- amorphous InGaZnO4, Zn atom (neighbours O at 1.91, 2.01, 2.07 and 2.34 Å; nearest metal Ga at 2.98 Å; 2.04 Å from the defect) at an O vacancy (charge +2; the missing O was bonded to 1 In, 1 Ga and 1 Zn; nearest metals Zn at 2.0 Å, Ga at 2.3 Å, In at 2.5 Å, Ga at 3.1 Å and Ga at 3.3 Å): HSE06 on r2SCAN geometries (remark: such values missed their lab check; a learned potential made the glass) quadrupole coupling C_Q of ⁶⁷Zn 39.9 MHz, field-gradient asymmetry η 0.15
- amorphous gallium zinc oxide with an atomic Ga:Zn ratio of 1:2, O atom (neighbours Ga at 1.81 Å (which has 4 O), Zn at 1.91 Å (4 O), Zn at 1.94 Å (4 O); 3.72 Å from the defect) at an O vacancy holding one H (charge +1; as H on metal; the missing O was bonded to 2 Ga and 1 Zn; nearest metals Ga at 1.7 Å, Zn at 2.9 Å, Ga at 3.0 Å, Zn at 3.4 Å and Zn at 3.4 Å): HSE06 ΔSCF on r2SCAN geometries (remark: not checked against measurements; a learned potential made the glass; without the cell's charged background, about 0.2 eV higher per unit of positive charge) core-level O 1s binding-energy shift (relative to its element's mean in the defect-free film) 0.11 eV
- beta-silicon nitride, N-site O, charge -2, spin 1/2, on the N site with 3 Si at a mean 1.74 Å, about C1 symmetry, nucleus: N with 3 Si at 1.71 to 1.82 Å, 4.45 Å from the atom with the most spin: r2SCAN on HSE06 geometries (remark: this charge is never the stable one) quadrupole coupling eQVzz/h of ¹⁴N -2.01 MHz, net spin on the atom (in its Voronoi cell) 0.048 electrons
- H₂ adsorbed on Rh(111) already carrying 9.9 CO adsorbates per square nanometre, 1.01 nm² cell: optB88-vdW//rev-vdW-DF2 (remark: the same calculation in rev-vdW-DF2 missed its lab check on clean surfaces) adsorption energy (negative if bound) -0.08 eV
- regular As-As bond with added 2 H near the interface of Al2O3 on As-terminated In0.5Ga0.5As(001), 1.2 Å into the In0.5Ga0.5As from interface 1, the upper As-terminated (001) face of In0.5Ga0.5As against Al2O3: hybrid DFT (HSE06) (remark: one site in one model; not checked against measurements) binding energy (positive if bound) relative to 2 separate atoms of interstitial H 9.1 Å into the In0.5Ga0.5As (Fermi level at the CBM of In0.5Ga0.5As) 1.99 eV
- otherwise H-covered Si(001) with a (2×1) reconstruction, reaction SiH3Cl(g) → SiH3* + Cl* (dissociative adsorption) at neighbouring atoms of two dimers in one row (bare Ge and bare Ge), 2.36 nm² cell: HSE06-D3(BJ)//r2SCAN+rVV10 (remark: r2SCAN+rVV10 missed its lab check on barriers) activation barrier (from the adsorbed state) 0.08 eV, transition-state energy (relative to the separated reactants) -0.45 eV, reverse barrier 1.66 eV, overall barrier (largest rise from any state to a later one) 0.08 eV
- SiOCN (amorphous, 11 at% H, model formula Si₄₀O₄₀N₁₈C₁₀H₁₄), reaction Si-O + HF → Si-F + H-O of one molecule with one Si-O bond, at one 1.63 Å bond picked as typical, with the attacked Si bonded to 2 O, 1 N and 1 C, and the leaving O to 2 Si at an angle of 126° to the bond, at the transition state: r2SCAN+rVV10 (remark: the glass is a bond-switching model; the attacked bond doesn't fully break) imaginary wavenumber with the rest of the glass held still 561 cm-1, distance from the attacked Si to the leaving O 1.76 Å, distance from the attacked Si to the molecule's F 2.05 Å, distance from the molecule's F to the transferred H 1.24 Å, distance from the leaving O to the transferred H 1.15 Å
- aqueous cleavage of the Hf-N bond of Hf(NH2)3-NHHf(NH2)3 (a cluster model of a nitrogen-rich nitride of Hf) by OH⁻, 3 further explicit waters, etchant at 1 mol/L, hydrolysis: ωB97M-V/SMD//B3LYP-D4 (remark: this method missed its lab check; the metal has fewer neighbors than in many solids, so may react far more easily than its film; the metal may hold too few waters; ωB97M-V's barriers on metals are below measured ones; forms with a further bridge, which can be much lower, were left out) Gibbs energy barrier at 25 °C (largest rise from the reactants or any minimum reached first) 54.3 kJ/mol, log10 of the Eyring rate per bond in s⁻¹ (25 °C, 1 mol/L of etchant) 3.3
- orthorhombic antipolar ZrO₂ (space group No. 61, Pbca) containing cadmium on 9.38% of its cation sites and charge-balancing oxygen vacancies on 4.69% of its O sites, stress-free, one quasi-random Zr29Cd3O61 cell: DFT (LDA) (remark: not checked against measurements) computed band gap (counting any defect levels) 3.13 eV
- bare Co(0001), S atom (in CH3S; bonded to C, and to 3 Co of the surface) of reacted MeSH (split into CH3S (on Co) and H (on Co)), coverage 1.19 per nm²: r2SCAN+rVV10 (remark: other products may be lower) bond length S-C 1.83 Å, shortest bond length S-Co (to the surface) 2.17 Å, longest bond length S-Co (to the surface) 2.22 Å, height above the adsorbate-free surface's top heavy atom 1.7 Å
- gas-phase reaction MoOCl4 + Si(OH)2(OSiH3)2 → MoO(OSi(OH)(OSiH3)2)Cl3 + HCl, second reactant: a molecular model of a geminal silanol; surface modeled: silica: transition-state theory with Eckart tunneling on ωB97M-V//ωB97X-D3(BJ) (remark: not checked against measurements) log10 of the rate constant in cm³ molecule⁻¹ s⁻¹ (100 °C, high-pressure limit) -17.6, log10 of the rate constant in cm³ molecule⁻¹ s⁻¹ (200 °C, high-pressure limit) -17.4, log10 of the rate constant in cm³ molecule⁻¹ s⁻¹ (300 °C, high-pressure limit) -17.3, log10 of the rate constant in cm³ molecule⁻¹ s⁻¹ (400 °C, high-pressure limit) -17.1
- low quartz (silica), Au interstitial defect, charge 0, spin 1/2, about C1 symmetry, nucleus: O with 2 Si at 1.62 to 1.63 Å, 3.07 Å from the atom with the most spin: r2SCAN on HSE06 geometries (remark: this charge is never the stable one) quadrupole coupling eQVzz/h of ¹⁷O -5.23 MHz, net spin on the atom (in its Voronoi cell) 0.017 electrons
- H-covered Ge(110), reaction SiHCl3(g) + H* → SiHCl2* + HCl(g) (exchange with a surface group; the two bonds swap partners) at a surface Ge atom, 1.36 nm² cell: r2SCAN+rVV10 Si-Ge distance at the transition state (a bond that the reaction forms) 2.76 Å, Cl-H distance at the transition state (a bond that the reaction forms) 1.79 Å, Si-Cl distance at the transition state (a bond that the reaction breaks) 2.75 Å, Ge-H distance at the transition state (a bond that the reaction breaks) 1.90 Å, lower bound on the transition state's imaginary frequency 727 cm-1
- lone P atom on a single substrate-free layer of pristine 2D h-BN: RPBE-D3(0) on r2SCAN+rVV10 geometries (remark: r2SCAN+rVV10 missed the one such barrier measured; bonds of the sheet break open; the guest pulls one of the sheet's atoms from its place; the atom probably desorbs more easily than it passes; assumes that the spin changes freely; partly strain, at r2SCAN+rVV10's lattice constant) barrier to pass through the sheet from where it lands 5.75 eV
- amorphous In-Ga-Zn oxide (In:Ga:Zn = 5:1:6), In atom (with a share of the trapped electrons; neighbours O at 2.13, 2.17 and 2.25 Å; nearest metal Zn at 2.64 Å; 1.4 Å from the defect) at an O vacancy (charge 0; the missing O was bonded to 2 In and 2 Zn; nearest metals In at 1.4 Å, Zn at 2.2 Å, Zn at 2.6 Å, Zn at 2.6 Å and In at 2.7 Å): HSE06 ΔSCF on r2SCAN geometries (remark: not checked against measurements; a learned potential made the glass) core-level In 3d binding-energy shift (relative to its element's mean in the defect-free film) -0.24 eV
- F-atom loss on electron ionization of gaseous NiOF (products: NiO⁺ + F + 2 e⁻): r2SCAN-D4//ωB97X-D3(BJ) (remark: not checked against measurements) thermochemical threshold energy at 0 K 13.99 eV
- aluminum antimonide (AlSb), Sb-site Ge: r2SCAN+rVV10 with HSE06 band edges (remark: this method missed its lab check) highest stable charge 0.00 e, lowest stable charge -1 e
- an isolated pair of neutral He and Nb atoms, lowest electronic state found, head-on collision, by centre-of-mass energy: scalar-relativistic Hartree-Fock (remark: not checked against measurements) distance of closest approach (at 1000 eV) 0.2595 Å, distance of closest approach (at 3000 eV) 0.1461 Å
- monoclinic hafnium oxide, Co interstitial defect, net spin 2 μB at charge +1 and 1 μB at charge 0, in a metastable form at charge 0: DFT (r2SCAN) (remark: such energies were too low in their lab check) vertical photoionization energy (electron release from charge 0) 1.93 eV
- gaseous CH2=CHCN⁺, doublet, cation of: acrylonitrile: ωB97X-D3(BJ) Hirshfeld charge on the CH2 group 0.49 e, Hirshfeld charge on the CH group 0.29 e, Hirshfeld charge on the C atom that bears no H 0.19 e, Hirshfeld charge on the N atom 0.04 e, Hirshfeld spin population on the CH2 group 0.40, Hirshfeld spin population on the CH group 0.22
- a free-standing (100) film of 8 cation layers cut from body-centred tetragonal (P42/mnm) AlN, indexed on a 5.3 × 5.3 × 3.1 Å cell, bare: r2SCAN on r2SCAN+rVV10 geometries (remark: not checked against measurements) surface energy (mean of both faces) 1.76 J/m2, energy relative to the bulk wurtzite (P63mc) phase 287.9 meV per cation, energy of the crystal that it was cut from relative to the bulk wurtzite (P63mc) phase 63.7 meV per cation, magnitude of the difference between its faces' vacuum levels 0.00 eV
- thermal ALD of Mo on Mo(110) from MoO2(acac)2, then O3, doses: 10 Pa for 2 s then 100 Pa for 10 s, with 5 s purges, acac: acetylacetonate: a mean-field microkinetic model on rev-vdW-DF2 (worse than guessing on published processes) (remark: this model missed its lab check; the model has no sink for the precursor's carbon, so any that stays limits growth; saturation is unsure, as dense layers rebuild the surface; no growth of Mo, with solid MoO2 favoured; that may be false, as this functional puts deposition too far uphill) net Mo growth per cycle (100 °C) 0.00 atoms/nm², net Mo growth per cycle (200 °C) 0.00 atoms/nm², net Mo growth per cycle (300 °C) 0.00 atoms/nm², net Mo growth per cycle (400 °C) 0.00 atoms/nm²
- Sc:Hf₀.₅Zr₀.₅O₂ in the non-polar Pbcn phase, with Sc on 6.25% of cation sites and compensating V_O on 1.56% of O sites, clamped to the polar phase's (001) plane at -2% biaxial strain, in its own lowest orientation, one quasi-random Hf15Zr15Sc2O63 cell: DFT-PBEsol (remark: not checked against measurements) computed band gap (counting any defect levels) 3.88 eV
- hydroxylated (0001) surface of α-Al₂O₃ at a bridging OH coverage of 15.3 nm⁻², band of the O-H stretch of hydrogen-bonded OH bonded to two Al (the 3rd highest in wavenumber of 3 such; one mode per cell) at the reacting site after the step O-H* + MoF6 → O-MoF5* + HF, 1.4 nm² cell: DFT-PBEsol (remark: not checked against measurements; the product may have lower forms; rough, from few k-points) infrared intensity (per cell, summed over both in-plane directions) 710 km/mol